Simulation summary

Rb3Y2(AsO4)3 [Ia-3d]; r2SCAN meta-GGA; volumetric mass density: 4.57 g/cc; energy relative to the most stable decomposition products: 70 meV/atom; energy of cohesion: 4.93 eV atom⁻¹
BaGa2GeTe5 [P-1]; r2SCAN+rVV10; V/N: 33.5 Å³ per atom
Pd5Ag2Si3 [P-1]; r2SCAN meta-GGA; net spin moment: 0.00 Bohr magnetons per atom
Bi2Po2Te [R3m]; r2SCAN+rVV10; E_form: -0.19 eV atom⁻¹
Mn2Pd4As [P-4m2]; r2SCAN meta-GGA; E_form: -0.37 eV atom⁻¹
ScRuSi [P-62m]; r2SCAN meta-GGA; net spin moment: 0.00 Bohr magnetons per atom
Sr2Cu2IrO5 [C2/c]; r2SCAN meta-GGA (remark: the magnetic order is undecided); maximum atomic magnetic moment μ_max: 0.42 Bohr magnetons; μ_0M_s: 0.08 T; absolute value of the spin polarization at EF: 100 %; magnetic energy difference ΔE = E_other − EFM (lowest-energy other order): 0.0 meV per magnetic atom
YMn2Ge2 [I4/mmm]; r2SCAN meta-GGA; volumetric mass density: 6.31 g/cc; energy of cohesion: 4.26 eV atom⁻¹ [observed: density 6.63 g/cm³ (ThCr2Si2 type, powder, 293 K, from lattice constants, neutron diffraction)]
TaWMn3Si [P63mc]; r2SCAN meta-GGA; K0: 230 GPa
Ca2TiSe4 [P1]; r2SCAN meta-GGA; volumetric mass density: 4.09 g/cc; energy relative to the most stable decomposition products: 81 meV/atom; energy of cohesion: 4.51 eV atom⁻¹; D(EF): 0.19 per eV per atom
LuGaO [R-3m]; r2SCAN meta-GGA; volumetric mass density: 8.54 g/cc; energy relative to the most stable decomposition products: 149 meV/atom; energy of cohesion: 5.56 eV atom⁻¹; D(EF): 0.31 per eV per atom
ZnNiZrO5 [Pbam]; r2SCAN+U; V/N: 10.1 Å³ per atom
WO3(N2O4) [P-1]; r2SCAN+rVV10; volumetric mass density: 4.12 g/cc; energy relative to the most stable decomposition products: 25 meV/atom; energy of cohesion: 4.84 eV atom⁻¹
Ti2P [Pnnm], (031) face; r2SCAN meta-GGA; surface energy γ: 2.07 J m-2
Mg2BeSi3N6 [Pna21]; r2SCAN meta-GGA; K0: 197 GPa
D022 TaPt3 [I4/mmm]; r2SCAN meta-GGA; K0: 288 GPa
NiPd4Hg3 [P4/mmm]; r2SCAN meta-GGA (remark: the magnetic order is undecided); maximum atomic magnetic moment μ_max: 1.12 Bohr magnetons; μ_0M_s: 0.00 T; absolute value of the spin polarization at EF: 0.00 %; magnetic energy difference ΔE = E_other − EFM (lowest-energy other order): -2.1 meV per magnetic atom
Mo2Mn4Zn5Al2B2 [Cmmm]; r2SCAN meta-GGA; volumetric mass density: 6.86 g/cc; energy relative to the most stable decomposition products: 65 meV/atom; energy of cohesion: 3.63 eV atom⁻¹; D(EF): 0.35 per eV per atom
Ta3CN [R3m]; r2SCAN meta-GGA; modulus of rigidity (G): 133 GPa; Young's modulus E: 348 GPa
SrF2 [P4/nmm], (101) surface; r2SCAN meta-GGA; IP: 7.94 eV [observed: SrF2 (Fm-3m): ionisation energy 10.96 eV (printed as work function, counted from valence band top)]
ScAu2In [Fm-3m], (110) surface; r2SCAN meta-GGA; work function Φ: 4.23 eV
LaBi3O6 [P6/mmm]; r2SCAN+rVV10; calculated direct band gap: 1.35 eV
SrCdAlF7 [P21/c]; r2SCAN meta-GGA; net spin moment: 0.00 Bohr magnetons per atom
PmTaBr8 [P4/mmm]; r2SCAN+rVV10; V/N: 37.2 Å³ per atom
LaNb3Ga2B4 [C2/c]; r2SCAN meta-GGA; E_form: -0.77 eV atom⁻¹
RaOs2O6 [P-31m]; r2SCAN meta-GGA (remark: the magnetic order is undecided); maximum atomic magnetic moment μ_max: 1.16 Bohr magnetons; μ_0M_s: 0.00 T
zavaritskite (BiOF); HSE06 hybrid DFT; calculated direct band gap: 4.27 eV [observed: band gap 3.4 eV]
YBiCo2Se5 [P21/m]; r2SCAN+U+rVV10; maximum atomic magnetic moment μ_max: 2.53 Bohr magnetons; μ_0M_s: 0.00 T; magnetic energy difference ΔE = E_other − EFM (lowest-energy other order): -42 meV per magnetic atom
SrAcFeTaO6 [Pc]; r2SCAN+U; net spin moment: 0.00 Bohr magnetons per atom
Ba3Fe4Ru2Ge6 [I4/mmm]; r2SCAN meta-GGA; maximum atomic magnetic moment μ_max: 2.72 Bohr magnetons; μ_0M_s: 0.00 T; absolute value of the spin polarization at EF: 0.00 %; magnetic energy difference ΔE = E_other − EFM (lowest-energy other order): -100.7 meV per magnetic atom
RbEuS2 [R-3m]; HSE06 hybrid DFT; calculated direct band gap: 1.44 eV
BaFe2P4 [I4/mmm]; r2SCAN meta-GGA (remark: the magnetic order is undecided); net spin moment: 0.00 Bohr magnetons per atom